According to r²SCAN+SOC, ordered W0.5Mo0.5 (Cmmm, #65) has an average DOS within approximately ±0.2 eV of the Fermi level of 0.466 states/eV per atom. According to rev-vdW-DF2, SiC (Imm2, #44) (keeping the GeC lattice) (remark: doubtful) has an average DOS within approximately ±0.2 eV of the Fermi level of 0.186 states/eV per atom. According to AM05, Cr3Si-type Nb3Al (biaxial ε∥ = +1%, (110) plane) has an average DOS within approximately ±0.2 eV of the Fermi level of 1.374 states/eV per atom and an average in-plane stress (σxx + σyy)/2 (tensile > 0) of 0.883 GPa. According to SCAN, NaCl-type TmN has an average DOS within approximately ±0.2 eV of the Fermi level of 2.192 states/eV per atom, an avg. Fermi velocity vF of 1.053 10⁵ m/s, a DOS spin polarization near EF of -98.42 % and a maximum site-projected spin moment of 1.789 μ_B.